Relaxed structures from a DFT study of Ba on Sb's site in BiSbTe3 (P2/m)

They can include metastable forms and reference structures, such as a clean host or a free molecule. Learned potentials proposed many of the starting structures, and made any amorphous part.

A periodic cell (BaBi10Sb9Te30, charge -1), relaxed in r2SCAN+rVV10:
50
Lattice="-7.5259 8.6777 0.0044 5.0161 4.3389 10.3884 2.5098 8.6777 -10.3928" pbc="T T T"
Te 2.523 8.685 -10.344
Sb 1.277 10.871 -8.367
Bi -2.524 13.005 -8.397
Te 0.097 8.674 -6.664
Te 0.065 12.964 -6.68
Te 3.72 10.861 -6.596
Te -3.711 15.134 -6.627
Te 2.567 8.357 -3.866
Te -1.529 10.81 -3.898
Te -1.217 6.524 -3.779
Te 2.582 13.356 -3.798
Te -1.135 15.154 -3.756
Te -5.136 12.965 -3.678
Bi -2.536 8.668 -2.062
Ba 1.269 10.836 -2.068
Bi -2.525 12.962 -2.071
Bi 5.033 13.052 -2.06
Bi -2.493 17.278 -2.087
Sb 1.28 6.473 -2.05
Sb 1.309 15.222 -1.992
Sb -6.304 10.817 -1.949
Te -0.015 4.316 0.028
Te -3.776 6.489 0.033
Te 3.716 6.5 -0.031
Te -3.74 10.845 0.004
Te 3.8 15.174 -0.012
Te -0.019 17.362 0.043
Te -0.074 8.591 0.064
Te 3.914 10.876 0.053
Te -0.029 13.092 0.054
Bi 2.512 4.357 2.027
Sb -1.26 6.496 2.018
Bi -5.027 8.679 2.044
Bi 2.526 8.705 2
Sb -1.225 10.85 1.975
Sb 6.327 10.855 2.04
Bi 2.51 13.033 2.026
Sb -1.263 15.22 1.981
Te 1.271 6.568 3.719
Te -2.397 8.672 3.693
Te 5.087 8.698 3.708
Te 1.216 10.853 3.744
Te -2.422 12.994 3.685
Te 1.103 15.178 3.702
Te 3.865 6.54 6.627
Te -3.742 10.832 6.629
Te -0.082 8.774 6.73
Te -0.163 12.982 6.732
Bi 2.55 8.687 8.36
Sb -1.311 10.847 8.447

A periodic cell (BaBi10Sb9Te30, charge +1), relaxed in r2SCAN+rVV10:
50
Lattice="-7.5259 8.6777 0.0044 5.0161 4.3389 10.3884 2.5098 8.6777 -10.3928" pbc="T T T"
Sb 1.223 10.817 -8.323
Bi -2.472 13.012 -8.335
Te 0.113 8.712 -6.611
Te 0.053 12.848 -6.568
Te -3.702 15.257 -6.578
Te 2.768 9.45 -4.052
Te 2.726 12.314 -4.005
Te -1.233 6.499 -3.769
Te -1.478 10.823 -3.845
Te -5.188 13.019 -3.702
Te -1.206 15.232 -3.749
Bi -2.524 8.648 -2.079
Bi 5.09 12.903 -2.101
Bi -2.599 13.023 -2.122
Bi -2.472 17.462 -2.117
Sb -6.295 10.752 -2.03
Sb 1.134 6.334 -1.903
Sb 1.145 15.361 -1.831
Ba 1.002 10.821 -1.571
Te 0.026 4.354 -0.121
Te 3.733 6.645 -0.122
Te -3.728 10.859 -0.058
Te 0.05 17.343 -0.065
Te -3.685 6.36 0.005
Te 3.753 15.16 -0.027
Te -0.162 8.418 0.226
Te 3.92 10.875 0.163
Te -0.146 13.263 0.21
Bi 2.575 4.446 1.83
Bi -4.961 8.604 1.851
Bi 2.386 13.058 2.044
Sb -1.265 6.449 2.148
Bi 2.497 8.693 2.098
Sb -1.281 10.838 2.06
Sb -1.325 15.292 2.101
Sb 6.297 10.92 2.205
Te 1.377 2.183 3.395
Te -2.433 8.652 3.714
Te -2.471 13.025 3.672
Te 1.255 6.438 3.79
Te 5.04 8.783 3.832
Te 1.195 10.862 3.796
Te 1.077 15.221 3.756
Te 3.796 6.446 6.57
Te -3.51 10.87 6.629
Te -0.114 8.655 6.676
Te -0.094 12.994 6.662
Bi 2.455 8.591 8.269
Sb -1.158 10.875 8.417
Te -2.485 12.965 10.356

A periodic cell (BaBi20Sb19Te60, charge -1), relaxed in r2SCAN+rVV10:
100
Lattice="10.0357 4.3389 -10.3972 -2.5098 13.0166 10.3928 12.5419 4.3389 10.384" pbc="T T T"
Te 10.028 4.352 -10.368
Te 7.601 4.356 -6.686
Te 11.232 6.518 -6.617
Te 5.984 6.509 -3.955
Te 10.139 9.006 -3.872
Te 13.87 6.486 -3.784
Bi 5.002 4.365 -2.09
Ba 8.786 6.508 -2.104
Bi 12.569 8.717 -2.095
Sb 8.818 10.89 -2.074
Sb 16.295 6.503 -1.997
Te 11.274 10.823 -0.079
Te 3.758 2.163 0.015
Te 3.772 6.51 -0.018
Te 15.075 8.667 -0.01
Te 18.834 10.849 0.013
Te 7.511 13.044 -0.005
Te 15.046 13 -0.003
Te 7.48 4.252 0.068
Te 11.406 6.492 0.054
Te 7.471 8.756 0.054
Sb 13.802 10.838 1.947
Bi 2.508 4.345 2.028
Bi 10.028 4.335 2.01
Sb 6.296 6.512 1.98
Sb 13.85 6.511 2.017
Bi 2.529 8.706 1.979
Bi 10.027 8.666 1.99
Bi 17.547 8.665 2.03
Sb 21.333 10.836 2.018
Sb 6.284 10.872 2.014
Bi 10.038 12.992 1.97
Bi 17.545 13.007 2.032
Sb 6.301 15.166 1.989
Sb 13.808 15.189 1.994
Bi 10.033 17.354 2.031
Te 5.083 4.348 3.697
Te 8.721 6.511 3.733
Te 1.232 6.586 3.696
Te 5.089 8.689 3.683
Te 12.602 8.678 3.669
Te 8.734 10.836 3.729
Te 16.156 10.848 3.705
Te 5.087 13.049 3.711
Te 12.599 12.987 3.656
Te 20.137 13.031 3.699
Te 8.758 15.112 3.691
Te 12.595 17.313 3.713
Te 16.279 6.515 3.784
Te 16.234 15.185 3.753
Te 7.641 17.015 6.548
Te 3.893 6.531 6.634
Te 11.358 6.501 6.636
Te 11.354 10.825 6.632
Te 3.84 10.86 6.636
Te 11.405 15.137 6.641
Te 3.851 15.194 6.623
Te 18.876 15.191 6.582
Te 7.469 4.335 6.701
Te 14.943 8.64 6.704
Te 7.468 8.67 6.702
Te -0.065 8.761 6.702
Te 7.464 12.931 6.707
Te 14.94 13.035 6.699
Te 14.989 17.355 6.69
Bi 17.544 13.007 8.281
Sb 6.315 15.142 8.337
Bi 10.068 17.303 8.316
Bi 17.587 17.35 8.341
Bi 10.05 4.338 8.366
Sb 6.28 6.505 8.409
Sb 13.777 6.498 8.411
Bi 2.535 8.695 8.362
Bi 10.049 8.669 8.369
Sb 6.259 10.827 8.41
Sb 13.772 10.838 8.4
Sb -1.269 10.876 8.412
Bi 2.541 13.04 8.368
Bi 10.062 12.997 8.366
Sb 13.805 15.196 8.406
Te 12.544 8.682 10.395
Te 8.777 10.836 10.398
Te 1.263 10.855 10.38
Te 5.009 12.991 10.42
Te 12.546 13.02 10.38
Te 8.793 15.173 10.391
Te 16.329 15.227 10.373
Te 12.566 17.363 10.403
Te 16.312 19.535 10.38
Sb 11.313 10.858 12.381
Bi 7.511 13.014 12.425
Sb 3.761 15.164 12.417
Sb 11.314 15.202 12.381
Bi 15.057 17.364 12.413
Te 10.11 13.032 14.074
Te 13.748 15.194 14.128
Te 10.108 17.357 14.081
Te 6.209 15.188 14.152
Te 8.854 15.201 17.021
Te 12.487 17.369 17.096

A periodic cell (BaBi10Sb9Te30, charge -1), relaxed in HSE06:
50
Lattice="-7.5259 8.6777 0.0044 5.0161 4.3389 10.3884 2.5098 8.6777 -10.3928" pbc="T T T"
Te 2.526 8.684 -10.34
Sb 1.276 10.88 -8.365
Bi -2.525 13.015 -8.402
Te 0.096 8.668 -6.685
Te 0.068 12.968 -6.708
Te -3.715 15.141 -6.656
Te 3.719 10.859 -6.64
Te -1.582 10.811 -3.882
Te -1.207 6.524 -3.751
Te 2.587 8.322 -3.847
Te 2.605 13.387 -3.782
Te -5.146 12.959 -3.652
Te -1.123 15.142 -3.721
Sb 1.289 6.46 -2.052
Bi -2.541 8.668 -2.06
Ba 1.276 10.83 -2.091
Bi -2.539 12.953 -2.06
Bi -2.485 17.261 -2.083
Bi 5.036 13.06 -2.048
Sb 1.321 15.226 -1.998
Sb -6.304 10.814 -1.941
Te -0.019 4.313 0.033
Te -3.778 6.487 0.039
Te 3.707 6.502 -0.027
Te -3.742 10.844 0.009
Te 3.8 15.176 -0.006
Te -0.085 8.59 0.064
Te 3.919 10.879 0.054
Te -0.03 13.092 0.052
Te -0.015 17.363 0.056
Bi 2.517 4.362 2.017
Sb -1.26 6.509 2.016
Bi -5.031 8.677 2.033
Bi 2.521 8.703 1.988
Sb -1.228 10.857 1.975
Sb 6.325 10.857 2.04
Bi 2.512 13.033 2.016
Sb -1.256 15.226 1.984
Te 1.262 6.565 3.684
Te -2.398 8.672 3.664
Te 5.081 8.7 3.684
Te 1.211 10.851 3.706
Te -2.421 12.999 3.659
Te 1.109 15.178 3.681
Te 3.873 6.55 6.666
Te -3.732 10.828 6.668
Te -0.085 8.771 6.761
Te -0.173 12.985 6.763
Bi 2.553 8.69 8.374
Sb -1.307 10.845 8.446

A periodic cell (BaBi10Sb9Te30, net moment 1 μB), relaxed in HSE06 with forces of up to 0.13 eV/Å left:
50
Lattice="-7.5259 8.6777 0.0044 5.0161 4.3389 10.3884 2.5098 8.6777 -10.3928" pbc="T T T"
Te 2.526 8.685 -10.336
Sb 1.277 10.878 -8.353
Bi -2.53 13.017 -8.387
Te 0.101 8.669 -6.668
Te 0.067 12.96 -6.69
Te 3.718 10.853 -6.621
Te -3.712 15.137 -6.638
Te 2.592 8.301 -3.858
Te -1.598 10.809 -3.904
Te -1.204 6.524 -3.77
Te 2.626 13.415 -3.794
Te -5.139 12.955 -3.665
Te -1.129 15.156 -3.741
Sb 1.278 6.446 -2.065
Bi -2.531 8.67 -2.074
Ba 1.275 10.835 -2.072
Bi -2.524 12.954 -2.078
Bi 5.038 13.056 -2.051
Bi -2.483 17.27 -2.098
Sb -6.299 10.809 -1.954
Sb 1.314 15.227 -2.004
Te -0.02 4.303 0.034
Te -3.779 6.486 0.037
Te 3.706 6.502 -0.036
Te -3.732 10.841 0.007
Te 3.795 15.185 -0.004
Te -0.091 8.578 0.064
Te 3.928 10.892 0.066
Te -0.029 13.112 0.055
Te -0.017 17.365 0.054
Bi 2.506 4.363 2.024
Sb -1.265 6.507 2.025
Bi -5.036 8.674 2.044
Bi 2.514 8.702 1.991
Sb -1.228 10.858 1.985
Bi 2.508 13.027 2.028
Sb -1.261 15.224 1.986
Sb 6.331 10.859 2.061
Te 1.263 6.561 3.695
Te -2.395 8.679 3.671
Te 5.077 8.691 3.692
Te 1.216 10.845 3.723
Te -2.424 13 3.666
Te 1.097 15.174 3.69
Te -3.736 10.84 6.647
Te 3.871 6.55 6.663
Te -0.082 8.775 6.748
Te -0.163 12.985 6.744
Bi 2.549 8.69 8.367
Sb -1.305 10.845 8.429

A periodic cell (BaBi10Sb9Te30, charge +1), relaxed in HSE06:
50
Lattice="-7.5259 8.6777 0.0044 5.0161 4.3389 10.3884 2.5098 8.6777 -10.3928" pbc="T T T"
Sb 1.216 10.819 -8.316
Bi -2.452 13.007 -8.343
Te 0.133 8.719 -6.649
Te 0.048 12.818 -6.578
Te -3.691 15.249 -6.62
Te 2.807 9.472 -4.05
Te 2.771 12.274 -4.005
Te -1.504 10.822 -3.829
Te -1.243 6.48 -3.745
Te -5.197 13.002 -3.687
Te -1.213 15.241 -3.713
Bi -2.537 8.641 -2.084
Bi 5.099 12.893 -2.093
Bi -2.621 13.016 -2.121
Bi -2.465 17.467 -2.106
Sb -6.3 10.737 -2.025
Sb 1.122 6.298 -1.9
Sb 1.139 15.394 -1.821
Ba 1.017 10.814 -1.59
Te 0.031 4.366 -0.127
Te 3.732 6.646 -0.108
Te -3.731 10.858 -0.054
Te 0.062 17.333 -0.058
Te -3.687 6.363 0.019
Te 3.751 15.162 -0.03
Te -0.175 8.413 0.226
Te 3.925 10.878 0.162
Te -0.144 13.268 0.212
Bi 2.575 4.437 1.826
Bi -4.977 8.613 1.846
Bi 2.375 13.066 2.021
Bi 2.503 8.698 2.084
Sb -1.288 10.841 2.071
Sb -1.322 15.287 2.111
Sb -1.266 6.471 2.15
Sb 6.302 10.925 2.206
Te 1.348 2.186 3.383
Te 1.262 6.454 3.744
Te -2.435 8.659 3.697
Te -2.469 13.021 3.656
Te 1.079 15.212 3.739
Te 5.042 8.811 3.826
Te 1.191 10.871 3.761
Te 3.803 6.447 6.603
Te -0.123 8.675 6.698
Te -3.497 10.869 6.666
Te -0.104 12.99 6.679
Bi 2.44 8.59 8.282
Sb -1.156 10.882 8.425
Te -2.476 12.968 10.35

A periodic cell (BaBi10Sb9Te30, charge -1), relaxed in DD-RSH-CAM:
50
Lattice="-7.5259 8.6777 0.0044 5.0161 4.3389 10.3884 2.5098 8.6777 -10.3928" pbc="T T T"
Te 2.524 8.684 -10.343
Sb 1.277 10.875 -8.36
Bi -2.523 13.013 -8.391
Te 0.102 8.666 -6.661
Te 0.068 12.967 -6.687
Te 3.722 10.859 -6.608
Te -3.713 15.142 -6.623
Te 2.571 8.336 -3.878
Te -1.563 10.81 -3.908
Te -1.212 6.524 -3.782
Te 2.59 13.376 -3.804
Te -5.145 12.962 -3.675
Te -1.129 15.147 -3.75
Sb 1.284 6.468 -2.057
Bi -2.54 8.667 -2.07
Ba 1.274 10.833 -2.089
Bi -2.534 12.957 -2.072
Bi 5.033 13.057 -2.063
Bi -2.493 17.269 -2.093
Sb 1.314 15.222 -1.998
Sb -6.305 10.818 -1.947
Te -0.017 4.317 0.03
Te -3.777 6.49 0.036
Te 3.709 6.5 -0.03
Te -3.741 10.844 0.007
Te 3.798 15.175 -0.009
Te -0.015 17.361 0.049
Te -0.083 8.587 0.067
Te 3.923 10.878 0.057
Te -0.029 13.095 0.057
Bi 2.517 4.36 2.03
Sb -1.258 6.503 2.023
Bi -5.027 8.677 2.046
Bi 2.524 8.703 2
Sb -1.225 10.853 1.977
Sb 6.33 10.852 2.046
Bi 2.513 13.033 2.029
Sb -1.258 15.224 1.988
Te 1.269 6.564 3.715
Te -2.395 8.67 3.687
Te 5.084 8.698 3.71
Te 1.216 10.849 3.735
Te -2.417 12.995 3.68
Te 1.108 15.178 3.707
Te 3.868 6.55 6.634
Te -3.737 10.829 6.636
Te -0.088 8.771 6.739
Te -0.173 12.99 6.742
Bi 2.549 8.689 8.359
Sb -1.308 10.846 8.443

A periodic cell (BaBi10Sb9Te30, net moment 1 μB), relaxed in DD-RSH-CAM with forces of up to 0.10 eV/Å left:
50
Lattice="-7.5259 8.6777 0.0044 5.0161 4.3389 10.3884 2.5098 8.6777 -10.3928" pbc="T T T"
Te 2.525 8.686 -10.337
Bi -2.528 13.013 -8.378
Sb 1.278 10.874 -8.349
Te 0.068 12.962 -6.671
Te 0.104 8.665 -6.644
Te 3.722 10.854 -6.59
Te -3.709 15.136 -6.609
Te 2.572 8.328 -3.88
Te -1.573 10.809 -3.928
Te -1.208 6.524 -3.8
Te 2.608 13.396 -3.81
Te -1.133 15.157 -3.771
Te -5.14 12.956 -3.69
Sb 1.275 6.453 -2.068
Bi -2.532 8.668 -2.082
Ba 1.271 10.836 -2.072
Bi -2.522 12.957 -2.086
Bi 5.036 13.054 -2.062
Bi -2.487 17.274 -2.105
Sb -6.301 10.812 -1.958
Sb 1.309 15.227 -2.003
Te -0.02 4.305 0.032
Te -3.778 6.487 0.035
Te 3.707 6.5 -0.039
Te -3.732 10.841 0.006
Te 3.793 15.185 -0.007
Te -0.088 8.58 0.065
Te 3.929 10.89 0.069
Te -0.025 13.109 0.057
Te -0.013 17.362 0.05
Bi 2.507 4.361 2.033
Sb -1.262 6.504 2.029
Bi 2.518 8.704 1.999
Sb -1.225 10.855 1.989
Bi 2.509 13.028 2.037
Sb -1.263 15.219 1.986
Bi -5.032 8.675 2.054
Sb 6.334 10.854 2.065
Te 1.273 6.564 3.724
Te -2.394 8.675 3.696
Te 5.079 8.686 3.716
Te -2.422 12.996 3.69
Te 1.094 15.176 3.714
Te 1.222 10.843 3.752
Te 3.865 6.552 6.63
Te -3.743 10.841 6.615
Te -0.081 8.777 6.725
Te -0.165 12.988 6.721
Bi 2.547 8.689 8.357
Sb -1.307 10.846 8.426

A periodic cell (BaBi10Sb9Te30, charge +1), relaxed in DD-RSH-CAM:
50
Lattice="-7.5259 8.6777 0.0044 5.0161 4.3389 10.3884 2.5098 8.6777 -10.3928" pbc="T T T"
Sb 1.221 10.819 -8.314
Bi -2.461 13.007 -8.331
Te 0.126 8.721 -6.621
Te 0.048 12.825 -6.557
Te -3.688 15.258 -6.589
Te 2.778 9.468 -4.065
Te 2.738 12.291 -4.023
Te -1.489 10.823 -3.856
Te -1.237 6.488 -3.776
Te -5.195 13.011 -3.708
Te -1.209 15.235 -3.743
Bi -2.535 8.642 -2.094
Bi 5.089 12.897 -2.106
Bi -2.61 13.019 -2.13
Bi -2.468 17.462 -2.12
Sb -6.3 10.748 -2.031
Sb 1.128 6.316 -1.905
Sb 1.146 15.376 -1.829
Ba 1.009 10.819 -1.589
Te 0.027 4.358 -0.124
Te 3.733 6.644 -0.114
Te -3.73 10.859 -0.057
Te 0.055 17.339 -0.061
Te -3.686 6.362 0.012
Te 3.755 15.163 -0.028
Te -0.174 8.412 0.229
Te 3.929 10.873 0.165
Te -0.146 13.269 0.216
Bi 2.575 4.438 1.834
Bi -4.968 8.612 1.853
Bi 2.387 13.062 2.04
Bi 2.502 8.699 2.099
Sb -1.283 10.839 2.071
Sb -1.321 15.295 2.114
Sb -1.267 6.452 2.159
Sb 6.302 10.924 2.215
Te 1.36 2.183 3.406
Te -2.432 8.651 3.715
Te -2.466 13.022 3.671
Te 1.264 6.446 3.776
Te 1.199 10.867 3.792
Te 1.081 15.214 3.766
Te 5.042 8.801 3.853
Te 3.795 6.446 6.572
Te -3.506 10.871 6.637
Te -0.125 8.667 6.675
Te -0.104 12.995 6.66
Bi 2.448 8.593 8.267
Sb -1.159 10.877 8.419
Te -2.484 12.967 10.349
